| Formula | Space group | Case | Theory | Remark | Result |
|---|---|---|---|---|---|
| CaAgAs | P-62m | p-type conduction | r²SCAN with spin–orbit coupling | The undoped crystal's own electrons and holes change the coefficient by 10 μV/K or more up to 10¹⁸ per cm³ at 300 K, up to 10¹⁹ at 600 K and up to 10¹⁹ at 900 K, and the second set's often at heavier doping and lower temperature too. Those values hang on the gap, and on giving electrons and holes the same relaxation time. r2SCAN usually makes a gap too narrow. HSE06 gives these bands a gap of 0.07 eV | Seebeck coefficient at 900 K (doping 1e+18 per cm³) 31 μV/K; Seebeck coefficient at 900 K (doping 1e+19 per cm³) 70 μV/K; Seebeck coefficient at 900 K (doping 1e+20 per cm³) 96 μV/K |
| Ba2MgAsP | Cmc21 | electrons | r²SCAN with spin–orbit coupling | - | Seebeck coefficient at 900 K (doping 1e+18 per cm³) -575 μV/K; Seebeck coefficient at 900 K (doping 1e+19 per cm³) -385 μV/K; Seebeck coefficient at 900 K (doping 1e+20 per cm³) -205 μV/K; Seebeck coefficient at 900 K (doping 1e+21 per cm³) -97 μV/K |
| Cd(CH4N2S)2(SCN)2·2H2O | P-1 | p-type conduction | HSE06 with spin–orbit coupling | The holes are so heavy that they may hop rather than move in bands, which the calculation assumes | Seebeck coefficient at 900 K (doping 1e+18 per cm³) 752 μV/K; Seebeck coefficient at 900 K (doping 1e+19 per cm³) 554 μV/K; Seebeck coefficient at 900 K (doping 1e+20 per cm³) 355 μV/K; Seebeck coefficient at 900 K (doping 1e+21 per cm³) 150 μV/K |
| TlErSe2 | R-3m | holes | HSE06 | - | Seebeck coefficient at 900 K (doping 1e+18 per cm³) 482 μV/K; Seebeck coefficient at 900 K (doping 1e+19 per cm³) 287 μV/K; Seebeck coefficient at 900 K (doping 1e+20 per cm³) 121 μV/K |
| CsAlMo2O8 | P-3m1 | electrons as charge carriers | r²SCAN with spin–orbit coupling | The electrons are so heavy that they may hop rather than move in bands, which the calculation assumes | Seebeck coefficient at 900 K (doping 1e+18 per cm³) -838 μV/K; Seebeck coefficient at 900 K (doping 1e+19 per cm³) -639 μV/K; Seebeck coefficient at 900 K (doping 1e+20 per cm³) -441 μV/K; Seebeck coefficient at 900 K (doping 1e+21 per cm³) -241 μV/K |
| ordered BeSnAs1.5P0.5 | C2 | p-type conduction | r²SCAN with spin–orbit coupling | The undoped crystal's own electrons and holes change the coefficient by 10 μV/K or more up to 10¹⁸ per cm³ at 900 K, and the second set's often at heavier doping and lower temperature too. Those values hang on the gap, and on giving electrons and holes the same relaxation time. r2SCAN usually makes a gap too narrow. HSE06 gives these bands a gap of 1.26 eV | Seebeck coefficient at 900 K (doping 1e+18 per cm³) 548 μV/K; Seebeck coefficient at 900 K (doping 1e+19 per cm³) 413 μV/K; Seebeck coefficient at 900 K (doping 1e+20 per cm³) 233 μV/K; Seebeck coefficient at 900 K (doping 1e+21 per cm³) 100 μV/K |
| LiY3Si2O8F2 | C2/c | p-type conduction | r²SCAN with spin–orbit coupling | The holes are so heavy that they may hop rather than move in bands, which the calculation assumes | Seebeck coefficient at 900 K (doping 1e+18 per cm³) 817 μV/K; Seebeck coefficient at 900 K (doping 1e+19 per cm³) 618 μV/K; Seebeck coefficient at 900 K (doping 1e+20 per cm³) 420 μV/K; Seebeck coefficient at 900 K (doping 1e+21 per cm³) 224 μV/K |
| BaSrZrSnO6 | F-43m | electrons as charge carriers | r²SCAN with spin–orbit coupling | - | Seebeck coefficient at 900 K (doping 1e+18 per cm³) -750 μV/K; Seebeck coefficient at 900 K (doping 1e+19 per cm³) -552 μV/K; Seebeck coefficient at 900 K (doping 1e+20 per cm³) -359 μV/K; Seebeck coefficient at 900 K (doping 1e+21 per cm³) -193 μV/K |
| BiCuSe2 | Pnma | electrons | r²SCAN with spin–orbit coupling | The undoped crystal's own electrons and holes change the coefficient by 10 μV/K or more up to 10¹⁹ per cm³ at 600 K and up to 10²⁰ at 900 K, and the second set's often at heavier doping and lower temperature too. Those values hang on the gap, and on giving electrons and holes the same relaxation time. r2SCAN usually makes a gap too narrow. HSE06 gives these bands a gap of 0.75 eV | Seebeck coefficient at 900 K (doping 1e+18 per cm³) -141 μV/K; Seebeck coefficient at 900 K (doping 1e+19 per cm³) -170 μV/K; Seebeck coefficient at 900 K (doping 1e+20 per cm³) -283 μV/K; Seebeck coefficient at 900 K (doping 1e+21 per cm³) -158 μV/K |
| YAgF4 | P4/mmm | electrons as charge carriers | HSE06 with spin–orbit coupling | - | Seebeck coefficient at 900 K (doping 1e+18 per cm³) -566 μV/K; Seebeck coefficient at 900 K (doping 1e+19 per cm³) -368 μV/K; Seebeck coefficient at 900 K (doping 1e+20 per cm³) -182 μV/K |
| TeS | P1 | electrons as charge carriers | r²SCAN with spin–orbit coupling | The undoped crystal's own electrons and holes change the coefficient by 10 μV/K or more up to 10¹⁸ per cm³ at 900 K, and the second set's often at heavier doping and lower temperature too. Those values hang on the gap, and on giving electrons and holes the same relaxation time. r2SCAN usually makes a gap too narrow. HSE06 gives these bands a gap of 1.33 eV | Seebeck coefficient at 900 K (doping 1e+18 per cm³) -330 μV/K; Seebeck coefficient at 900 K (doping 1e+19 per cm³) -434 μV/K; Seebeck coefficient at 900 K (doping 1e+20 per cm³) -256 μV/K; Seebeck coefficient at 900 K (doping 1e+21 per cm³) -136 μV/K |
| RbLuS2 | R-3m | holes | r²SCAN with spin–orbit coupling | - | Seebeck coefficient at 900 K (doping 1e+18 per cm³) 698 μV/K; Seebeck coefficient at 900 K (doping 1e+19 per cm³) 500 μV/K; Seebeck coefficient at 900 K (doping 1e+20 per cm³) 306 μV/K; Seebeck coefficient at 900 K (doping 1e+21 per cm³) 138 μV/K |